Computed values

When crystalline InGaZnO4 (R3m) containing 7.7×10²⁰ cm⁻³ of substitutional Nb on 6.25% of the In positions (Ga/Zn layer-ordered crystal, charge-neutral dopants repeated periodically, cell at the pristine-host r2SCAN lattice, dopant site 3m, spin-orbit omitted) is calculated with LAK on r2SCAN geometries (remark: not checked against measurements; another form is close in energy, and other methods may prefer it; one dopant per cell can't show mixed charge states), the number of free electrons per dopant atom is 1. When In2O3 (Ia-3) at a substitutional Ce doping level of 1.9×10²¹/cm³ (6.25% of In positions) (neutral impurity under periodic boundary conditions, site surrounded by 6 O, site-symmetry group 2, cell held at the undoped r2SCAN lattice, without spin-orbit coupling) is calculated with r²SCAN (remark: not checked against measurements; another form is close in energy, and other methods may prefer it; one dopant per cell can't show mixed charge states; dopant states pin the Fermi level, so the carrier count is an estimate), the number of free electrons per dopant atom is 0.35.